First-principles data

compound, theory, remark, total dielectric constant (electronic + ionic)
amorphous Ge0.35Sb0.29Se0.36, r²SCAN, a learned potential made the glass, 29.0
amorphous In0.58Sn0.26Zn0.16O1.55, r²SCAN, a learned potential made the glass, 16.0
amorphous Si0.7Ca0.3O1.7, r²SCAN, a learned potential made the glass, 6.29
amorphous Ge0.37As0.22Te0.16S0.25, r²SCAN, a learned potential made the glass, 18.2
amorphous Si83Ti17 oxide, r²SCAN, a learned potential made the glass, 4.74
amorphous Si0.74O0.09H0.17 (2.054 g/cc), r²SCAN, a learned potential made the glass, 10.9
amorphous Hf64Al36 oxynitride with 50% N, r²SCAN, a learned potential made the glass, 18.9
amorphous Zr0.73Al0.27O1.865, r²SCAN, a learned potential made the glass, 18.9
amorphous As36Sb28S19Se17, r²SCAN, a learned potential made the glass, 22.3
amorphous Al53Mg47 oxynitride with 9% N, r²SCAN, a learned potential made the glass, 9.43
amorphous Ge0.37Sb0.14Te0.39Se0.1, r²SCAN, a learned potential made the glass, 31.1
amorphous Si0.47Zr0.24Al0.23Ti0.06O1.885, r²SCAN, a learned potential made the glass, 8.34